DFT results

At the an index that was given by hand level, Ni3Dy2P3O [P4/nmm] (gap: HSE06, wavelength: 193, period: 100, width: 30, height: 150) (remark: with an index that was given by hand) shows a wire-grid extinction ratio (ER) at λ = 193 nm of 50.7 dB, a wire grid polarizer transmission (193 nm) of 28 %, an index of refraction of the film at 193 nm of 2.24 and an extinction coefficient κ of the film at a wavelength of 193 nm of 1.15.
According to r2SCAN, In4Ge4O13F [F-43m] has an atomic volume of 10.8 A^3/atom.
At the r2SCAN level, Ag2La2Ca2Se3S3 [Pmn21] shows a mass per unit volume of 5.29 g/cm^3, a decomposition energy ΔE_d (compound minus competing phases) of 45 meV atom⁻¹ and a cohesive energy E_c of 4.67 eV atom⁻¹.
According to G0W0 with spin-orbit coupling, Cd2CaSb2 [P-3m1] has a calculated bandgap of 0.64 eV.
At the r2SCAN level, Ca2Y2TeSe3 [I4/mmm] shows a mass per unit volume of 4.93 g/cm^3, a decomposition energy ΔE_d (compound minus competing phases) of 67 meV atom⁻¹, a cohesive energy E_c of 4.79 eV atom⁻¹ and a density of states at the Fermi level of 0.32 per eV per atom.
According to PBEsol, the (211) surface of Ta3Sb [Pm-3n] has a surface energy γ of 2.19 J/m^2.
According to phonons at Γ and the response to a field (r2SCAN), BiGa2NaKSb7 [Pmn21] (temperature: 600, bands: hse06, carriers: electrons, doping: 19) has a low-frequency dielectric constant used as input to AMSET of 18.7 and an effective polar phonon energy of 10 meV.
At the HSE06 level, Li3CuH4 [I-42m] shows a calculated bandgap of 3.20 eV.
According to r2SCAN, Al4Ge [R-3m] has a shear modulus G of 21 GPa and a Young's modulus (Y) of 58 GPa.
At the HSE06 level, BeHgTe2 [I-42d] shows a calculated minimum vertical gap between the valence and conduction bands of 1.83 eV.
According to r2SCAN+U, from the elastic constants, α-VO5S has a polycrystalline longitudinal sound velocity of 5.85 km s⁻¹, a v_t (polycrystal) of 3.70 km s⁻¹ and an elastic Debye temperature of 520 K.
According to an optimally tuned hybrid (PBE-based), YScO4H2 [R-3m] has a tuned short-range Hartree–Fock exchange fraction of 28.1 % and a spread of the WF selected for tuning of 2.76 Å².
At the r2SCAN level, AlZn2Rh3 [P-3m1] shows an atomic volume of 13.2 A^3/atom.
According to DD-r2SCANH with spin-orbit coupling, VBiO4 [R3m] has a DD-r2SCANH minimum direct gap minus fundamental gap of 0.26 eV.
According to r2SCAN, GaCs2P [I-4] has a mass per unit volume of 3.76 g/cm^3, a cohesive energy E_c of 2.24 eV atom⁻¹ and a density of states at the Fermi level of 0.592 per eV per atom.
According to r2SCAN, stannite-type ZnAg2GeS4 has an E_f of -0.46 eV atom⁻¹. Measurements on ZnAg2GeS4 (phase not stated) find a formation enthalpy of -449.2 kJ/mol (298 K).